Calculations on an O atom (bonded to 1 In and 2 Ga; 3.80 Å from the defect) at an O vacancy holding one H (charge -1; as H on metal; the missing O was bonded to 3 In and 1 Zn; nearest metals In at 1.7 Å, Zn at 2.0 Å, In at 2.5 Å, In at 2.7 Å and In at 2.8 Å) in amorphous InGaZnO4 of low density (5.53 g/cm³) with r2SCAN meta-GGA (remark: not checked against measurements; a learned potential made the glass; it may ionize in a larger cell; metals trap two of the electrons, and in HSE06 such forms are almost never as stable as charge +1; without the cell's charged background, about 0.2 eV higher per unit of positive charge; with the core hole its sign may differ) yield an initial-state O 1s core-level shift (CLS) from the mean O binding energy in the defect-free film of 0.69 eV and an O 1s binding energy shift in the initial-state approximation, relative to the same atom without the defect of -0.06 eV.